DFT results

orthorhombic BaGeH (#63) by DFT-r2SCAN -> magnetic moment 0.00 μB per atom
orthorhombic CoSeBr2 (#71) by r²SCAN+rVV10 -> magnetic moment 0.00 μB per atom
orthorhombic Al4CO4 (aluminum tetraoxycarbide) (#36) by a calculation of effective masses (r²SCAN on HSE06's structure, without spin-orbit coupling) -> hole mass in the lightest direction 5.62 mₑ, hole mass in the heaviest direction 17.43 mₑ, holes' distance to the next band at their edge 0.00 eV, least vertical distance from the electrons' band to the next, near its edge, in r2SCAN 1.64 eV, holes' least distance to the next band, among the states near their edge 0.00 eV, distance from the electrons' edge to the other spin's 0.00 eV
tetragonal RbBF4 (rubidium tetrafluoroborate) (#121) by r²SCAN+rVV10 -> formation energy -3.25 eV per atom; vs measured: RbBF4 (Pnma): formation enthalpy -1880 kJ/mol, or -3.247 eV/atom
monoclinic yttrium protactinium aluminum carbide (YPaAl2C3) (#8) by DFT-r2SCAN -> magnetic moment 0.00 μB per atom
cubic LaRu intermetallic (#221) by r²SCAN+rVV10 -> density 9.04 g/cm³, energy above competing phases 190 meV/atom, cohesive energy 5.49 eV/atom, states at Fermi level 0.66 per eV per atom
cubic NaLiAgSn intermetallic (#216) by DFT-r2SCAN -> formation energy -0.26 eV per atom
orthorhombic barium samarium oxide (BaSm2O4) (#62) by DFT-r2SCAN (remark: 4f levels left out) -> calculated least direct gap 3.67 eV
Be(N3)Cl (P21/m) by r²SCAN+rVV10 -> magnetic moment 0.00 μB per atom
rhombohedral potassium actinium oxide (KAcO2) (#166) by r²SCAN, of the electrons alone, at long wavelengths -> birefringence 0.167, refractive index 1.839
BaGaSiH (P-3m1) by r²SCAN+D3 -> formation energy -0.54 eV per atom
CaAc2HfS6 (P21/c) by DFT-r2SCAN -> magnetic moment 0.00 μB per atom
rhombohedral Y2CI2 (#166) by r²SCAN+rVV10 -> density-of-states mass of the electrons 2.07 mₑ, electron mass in the lightest direction 0.37 mₑ, electron mass in the heaviest direction 6.54 mₑ, electrons' distance to the next band at their edge 3.21 eV, density-of-states mass of the holes 1.53 mₑ, hole mass in the lightest direction 0.53 mₑ
tetragonal thallium protactinium oxide (TlPaO4) (#125) by DFT-r2SCAN (remark: without LO-TO splitting) -> highest zone-center phonon 623 cm⁻¹
tetragonal niobium molybdenum telluride (NbMoTe) (#129) by vdW-DF-cx -> density 8.66 g/cm³, states at Fermi level 0.52 per eV per atom
cubic Lu3CSb (#221) by DFT-r2SCAN -> width of the hyperbolic range of photon energy 0.00 eV, chroma C* 13, lightness L* 67, redness a* 9, yellowness b* 9, least plasma energy over polarisations 4.96 eV
hexagonal NaPd2 intermetallic (#191) by DFT-r2SCAN -> magnetic moment 0.00 μB per atom
trigonal Zr3CCl4 (#156) by vdW-DF3-opt2 -> formation energy -1.78 eV per atom
orthorhombic MgSe2O5 (magnesium diselenite) (#60) by DFT-HSE06 -> formation energy -1.31 eV per atom
rhombohedral mercury titanate (#161) by r²SCAN with independent particles and HSE06's gap, at long wavelengths -> long-wave birefringence by independent particles 0.162, long-wave refractive index by independent particles 2.50
Nb3Re (P4/mmm) by DFT-r2SCAN -> magnetic moment 0.00 μB per atom
orthorhombic BaH2SI2 (#62) by DD-RSH-CAM with spin-orbit coupling -> calculated excess of the least direct gap over the band gap by DD-RSH-CAM 0.00 eV
orthorhombic Cs2SiI4 (#42) by r²SCAN+rVV10 -> magnetic moment 0.00 μB per atom
antiperovskite copper palladium nitride by DFT-r2SCAN -> density 9.10 g/cm³, energy above competing phases 131 meV/atom, cohesive energy 4.07 eV/atom, states at Fermi level 0.06 per eV per atom